Calculated properties

Task: estimate the r²SCAN+rVV10 result for a Pb dopant on an Al site (Pb_Al) in WAlO4 (C2/m, no. 12) (1 in 6).
Answer: net spin magnetic moment per cell 1 Bohr magnetons and largest atomic spin magnetic moment 0.485 Bohr magnetons

Task: estimate the r²SCAN+D3(BJ) result for a Sr dopant on a Bi site (Sr_Bi) in Bi2Si3O9 (P6_3/m, no. 176) (1 in 4).
Answer: net spin magnetic moment per cell 1 Bohr magnetons and largest atomic spin magnetic moment 0.166 Bohr magnetons

Task: estimate the r2SCAN result for a neutral missing F atom (Va_F) (site 5 of 6) in BaVSnF6 (P1, no. 1) (27-atom cell).
Answer: net spin magnetic moment per cell 8 Bohr magnetons and largest atomic spin magnetic moment 2.391 Bohr magnetons

Task: estimate the PBEsol result for a neutral native Na interstitial (Na_i) in Na2FeGeS4 (I-4, no. 82) (32-atom cell).
Answer: net spin magnetic moment per cell 15 Bohr magnetons and largest atomic spin magnetic moment 2.938 Bohr magnetons

Task: estimate the HSE06 result for a Mo dopant on a Ta site (Mo_Ta) in half-Heusler TaCoSn (1 in 8) (remark: doubtful).
Answer: net spin magnetic moment per cell 0.250 Bohr magnetons and largest atomic spin magnetic moment 0.210 Bohr magnetons

Task: estimate the PBEsol result for a neutral missing Mg atom (v_Mg) in MgY2HfO6 (R3, no. 146) (40-atom cell) (remark: doubtful: the cell isn't fully relaxed).
Answer: net spin magnetic moment per cell 2 Bohr magnetons and largest atomic spin magnetic moment 0.423 Bohr magnetons

Q: What does LDA give for a vanadium dopant on an Ag site in tetragonal AIS (10% V) (remark: doubtful: the moment doesn't fit the electron count, so bands are partly filled on this k-mesh)?
A: The net spin magnetic moment per cell is 3.471 Bohr magnetons and the largest atomic spin magnetic moment is 2.696 Bohr magnetons.

Task: estimate the optPBE-vdW result for a neutral Cr vacancy (site 1 of 2) in SrCaCr2O8 (I-4m2) (36-atom cell).
Answer: net spin magnetic moment per cell 5.998 Bohr magnetons and largest atomic spin magnetic moment 1.207 Bohr magnetons